Calculations on P on Si's site next to a vacancy of Si in alpha-quartz SiO2 (space group P3221) (charge -3) with r2SCAN (remark: such values missed their lab check; an unsure alignment) yield an initial-state O 1s binding-energy shift from the perfect crystal (one atom 5.4 Å from the defect's centre) of -0.89 eV and an initial-state O 1s binding-energy shift from the perfect crystal (one atom 6.0 Å from the defect's centre) of -3.11 eV.
Calculations on Au on Hf's site in HfZrO4 (space group Pc) (polar orthorhombic phase, Hf and Zr in alternate (001) planes, charge +1) with r2SCAN (remark: such values missed their lab check) yield an initial-state O 1s binding-energy shift from the perfect crystal (one atom 2.0 Å from the defect's centre, the 3rd highest in value of 3 sorts there) of 1.00 eV, an initial-state O 1s binding-energy shift from the perfect crystal (one atom 2.0 Å from the defect's centre, the 2nd highest in value of 3 sorts there) of 1.31 eV, an initial-state O 1s binding-energy shift from the perfect crystal (mean over 2 atoms 2.0 Å from the defect's centre, the highest in value of 3 sorts there) of 1.40 eV, an initial-state O 1s binding-energy shift from the perfect crystal (one atom 2.1 Å from the defect's centre, the lower in value of 2 sorts there) of 0.90 eV, an initial-state O 1s binding-energy shift from the perfect crystal (one atom 2.1 Å from the defect's centre, the higher in value of 2 sorts there) of 0.97 eV and an initial-state O 1s binding-energy shift from the perfect crystal (one atom 2.9 Å from the defect's centre) of -0.45 eV.
With r2SCAN, we obtain for the point defect S_{O} in sapphire (aluminum oxide) (charge 0) (remark: such values missed their lab check) an initial-state O 1s binding-energy shift from the perfect crystal (mean over 4 atoms 2.7 Å from the defect's centre, the lower in value of 2 sorts there) of -0.17 eV, an initial-state O 1s binding-energy shift from the perfect crystal (mean over 2 atoms 2.7 Å from the defect's centre, the higher in value of 2 sorts there) of -0.04 eV, an initial-state O 1s binding-energy shift from the perfect crystal (mean over 3 atoms 2.8 Å from the defect's centre) of -0.01 eV, an initial-state O 1s binding-energy shift from the perfect crystal (mean over 2 atoms 2.9 Å from the defect's centre) of 0.01 eV and an initial-state O 1s binding-energy shift from the perfect crystal (mean over 2 atoms 3.8 Å from the defect's centre) of 0.27 eV.
With r2SCAN, we obtain for the Li_{Zn}–Mg_{Zn} complex in wurtzite zinc oxide (charge -1) (remark: such values missed their lab check) an initial-state O 1s binding-energy shift from the perfect crystal (one atom 1.2 Å from the defect's centre) of -1.44 eV, an initial-state O 1s binding-energy shift from the perfect crystal (one atom 2.1 Å from the defect's centre) of -1.06 eV, an initial-state O 1s binding-energy shift from the perfect crystal (mean over 2 atoms 2.6 Å from the defect's centre) of -0.66 eV, an initial-state O 1s binding-energy shift from the perfect crystal (mean over 2 atoms 3.1 Å from the defect's centre) of -1.07 eV and an initial-state O 1s binding-energy shift from the perfect crystal (one atom 3.4 Å from the defect's centre) of -0.59 eV.
With r2SCAN, we obtain for the N_{O}–Si_{Ga} complex in monoclinic IGZO (space group P2/m) (Ga and Zn ordered in rows, charge 0, on the O site with 2 Ga at 1.90 Å and 2 Zn at 1.99 to 2.34 Å) (remark: such values missed their lab check) an initial-state O 1s binding-energy shift from the perfect crystal (one atom 3.4 Å from the defect's centre, the lower in value of 2 sorts there) of -0.33 eV, an initial-state O 1s binding-energy shift from the perfect crystal (one atom 3.4 Å from the defect's centre, the higher in value of 2 sorts there) of -0.12 eV, an initial-state O 1s binding-energy shift from the perfect crystal (one atom 3.6 Å from the defect's centre) of -0.32 eV and an initial-state O 1s binding-energy shift from the perfect crystal (one atom 4.6 Å from the defect's centre) of -0.27 eV.
With r2SCAN, we obtain for interstitial H next to interstitial N in monoclinic HfO2 (space group P21/c) (charge 0) (remark: such values missed their lab check) an initial-state O 1s binding-energy shift from the perfect crystal (one atom 2.8 Å from the defect's centre, the higher in value of 2 sorts there) of 0.01 eV, an initial-state O 1s binding-energy shift from the perfect crystal (one atom 2.9 Å from the defect's centre) of -0.20 eV, an initial-state O 1s binding-energy shift from the perfect crystal (one atom 4.3 Å from the defect's centre) of 0.13 eV, an initial-state O 1s binding-energy shift from the perfect crystal (one atom 4.6 Å from the defect's centre) of 0.14 eV and an initial-state O 1s binding-energy shift from the perfect crystal (one atom 5.3 Å from the defect's centre) of -0.11 eV.
With r2SCAN, we obtain for the O_{i}–O_{i} complex in cubic yttria (space group Ia-3) (charge 0) (remark: such values missed their lab check) an initial-state O 1s binding-energy shift from the perfect crystal (one atom 3.7 Å from the defect's centre) of -0.08 eV, an initial-state O 1s binding-energy shift from the perfect crystal (one atom 3.8 Å from the defect's centre, the lower in value of 2 sorts there) of -0.14 eV, an initial-state O 1s binding-energy shift from the perfect crystal (one atom 3.8 Å from the defect's centre, the higher in value of 2 sorts there) of 0.09 eV, an initial-state O 1s binding-energy shift from the perfect crystal (one atom 4.2 Å from the defect's centre) of -0.15 eV and an initial-state O 1s binding-energy shift from the perfect crystal (one atom 4.3 Å from the defect's centre) of -0.05 eV.
With r2SCAN, we obtain for As on O's site in beta-Ga2O3 (space group C2/m) (charge +1, on the O site with 3 Ga at 1.84 to 1.94 Å) (remark: such values missed their lab check) an initial-state O 1s binding-energy shift from the perfect crystal (one atom 3.9 Å from the defect's centre) of 0.61 eV.
Calculations on the point defect Ag_{Zr} in baddeleyite (zirconium dioxide) (charge -1) with r2SCAN (remark: such values missed their lab check) yield an initial-state O 1s binding-energy shift from the perfect crystal (mean over 2 atoms 2.0 Å from the defect's centre, the 3rd highest in value of 3 sorts there) of 0.39 eV, an initial-state O 1s binding-energy shift from the perfect crystal (one atom 2.0 Å from the defect's centre, the 2nd highest in value of 3 sorts there) of 0.49 eV, an initial-state O 1s binding-energy shift from the perfect crystal (one atom 2.0 Å from the defect's centre, the highest in value of 3 sorts there) of 0.61 eV, an initial-state O 1s binding-energy shift from the perfect crystal (one atom 2.9 Å from the defect's centre, the lower in value of 2 sorts there) of -0.70 eV, an initial-state O 1s binding-energy shift from the perfect crystal (one atom 2.9 Å from the defect's centre, the higher in value of 2 sorts there) of -0.63 eV and an initial-state O 1s binding-energy shift from the perfect crystal (one atom 3.0 Å from the defect's centre) of -0.83 eV.
With r2SCAN, we obtain for the point defect Ge_{Ti} in anatase titanium dioxide (charge 0) (remark: such values missed their lab check) an initial-state O 1s binding-energy shift from the perfect crystal (mean over 6 atoms 1.9 Å from the defect's centre) of -0.02 eV, an initial-state O 1s binding-energy shift from the perfect crystal (one atom 3.9 Å from the defect's centre) of -0.01 eV and an initial-state O 1s binding-energy shift from the perfect crystal (mean over 4 atoms 4.2 Å from the defect's centre) of 0.06 eV.